Crystal, Symmetry, Case, Functional, Result
Br6 Ge2 Sr1, C2/m, -, rVV10, volume 32.3 Å³ per atom
Au2 Cs1 K2 Rb1 Sb2, Pm, biaxially strained by -0.5% in the (001) plane, DFT-PBEsol, volume 35.7 Å³ per atom
Hf2 S4 Te2 Zr1, P3m1, -, HSE06+D3(BJ), volume 23.5 Å³ per atom
Ge1 Ir1, P2_13, -, MACE-MPA-0 (machine-learned potential), shear modulus (Hill average) 48.45 GPa; Young's modulus (Hill average) 135.1 GPa; elastic constant C11 283.4 GPa; elastic constant C12 179.0 GPa; elastic constant C44 46.09 GPa; Poisson's ratio (Hill average) 0.395
fergusonite YNbO4, C2/c, -, DFT-PBEsol, energy of formation -3.25 eV per atom
Se2 Sn1 Te2 Ti1, P2/m, -, optB88-vdW, lowest optical phonon at the zone centre (negative if imaginary) 35.55 cm⁻¹
Cu2 Sn2 Sr1, C2/m, -, BLYP, density of states within about 0.2 eV of the Fermi level 0.462 states/eV per atom
Al1 Cd1 Cu1 S3, Cm, -, DFT-r2SCAN, volume 20.5 Å³ per atom